Simulation summary

r2SCAN+SOC run on Nb5Si3 [Fmmm], Ti substituting for Si (10-fold site), 1 in 12 finished: near-Fermi-level density of states (DOS, window half-width ≈ 0.4 eV) = 0.425 states/eV per atom